Simulation summary

formula	space group	method	reflectance (450 nm) [%]	reflectance (550 nm) [%]	reflectance (633 nm) [%]	reflectance (650 nm) [%]
Mg3Pd2Cu	Cmmm	r²SCAN	58	62	79	82
Ca3Ag2Ga7 intermetallic	R-3m	r²SCAN	60	63	65	66
Zr2GeC MAX phase	-	r²SCAN	50	52	51	51
Ag2Au3Zn4 intermetallic	C2/m	r²SCAN	56	69	88	90
YPd2Zn9	I41/amd	r²SCAN	53	59	66	66
Mg2Pt2Zn3 intermetallic	C2/m	r²SCAN	54	55	57	58
LaPd3Ga intermetallic	Imma	r²SCAN	50	53	56	56
MnPtGa intermetallic	P-6m2	r²SCAN	47	49	49	49
lanthanum magnesium zinc germanide La2Mg3Zn3Ge3	P-62m	r²SCAN	53	60	58	57
GdCoAl5 intermetallic	P4/mmm	r²SCAN	54	49	47	48
ScCo4Cu intermetallic	F-43m	r²SCAN	53	61	66	68
lanthanum manganese copper carbide LaMnCuC	P4/nmm	r²SCAN	46	51	50	52
Dy3Ni6Ga2 intermetallic	Im-3m	r²SCAN	51	66	70	71
Ca5Ag2Sn	I4/mcm	r²SCAN	49	59	61	61
NbPt8 intermetallic	I4/mmm	r²SCAN	67	64	64	65
ScZnGaGe	Pmmm	r²SCAN	65	66	67	67